NaLi2Ti8Ga7Al2 (P4/nmm) by r2SCAN+rVV10 → volume 16.9 Å³ per atom
hexagonal Cr$_2$(TeO$_3$)$_3$ (P6$_3$/m, No. 176) by HSE06 → calculated band gap 4.38 eV
monoclinic GaClF$_2$ (P2$_1$/c, No. 14) by r2SCAN+rVV10 → magnetic moment 0.00 μB per atom
hexagonal YCuSn (P6$_3$mc, No. 186) by r2SCAN → volume 21.5 Å³ per atom
Y5Ge4Se14 (C2/m) by r2SCAN → bulk modulus 19 GPa
CsY2Ru6Ge4As2 (I4/mmm) by r2SCAN → density 7.48 g/cm³, energy above competing phases 3 meV/atom, cohesive energy 5.17 eV/atom, states at Fermi level 0.28 per eV per atom
tetragonal Zn$_{16}$PbSn$_7$Si$_8$P$_{32}$ (P-4, No. 81) by r2SCAN, without spin-orbit coupling, at 300 K → density-of-states mass of the electrons 0.32 mₑ, density-of-states mass of the holes 1.12 mₑ
tetragonal BaSrLaAlO$_5$ (P4/nmm, No. 129) by HSE06 → magnetic moment 0.00 μB per atom
tetragonal CrGeSbO$_6$ (P4$_2$nm, No. 102) by r2SCAN+U → shear modulus 128 GPa, Young's modulus 324 GPa
(010)-oriented orthorhombic Mo$_5$B$_5$Sb surface (Cmmm, No. 65) by the study of adsorption in HSE06 (starting from r2SCAN's structures) → adsorption energy of O by HSE06 1.38 eV
(001)-oriented beta-TeO$_2$ surface by band alignment (HSE06, as a correction to r2SCAN+rVV10) → limiting barrier from rutile TiO2 by HSE06 -1.98 eV, barrier for holes from rutile TiO2 by HSE06 -1.98 eV, barrier for electrons from rutile TiO2 by HSE06 at the most stable face 1.93 eV
hexagonal TaNbC$_2$ (P6$_3$/mmc, No. 194) by r2SCAN → volume 11.2 Å³ per atom
Cd3Ga3SbSi2O14 (P321) by PBEsol → calculated least direct gap 2.30 eV
orthorhombic Ba$_2$La$_2$CuO$_3$N$_2$ (Immm, No. 71) by r2SCAN → volume 17.5 Å³ per atom
double perovskite La$_2$MnTiO$_6$ by r2SCAN+U → bulk modulus 159 GPa
monoclinic BiAsO$_5$ (Cc, No. 9) by r2SCAN+rVV10 → density 7.10 g/cm³, cohesive energy 3.75 eV/atom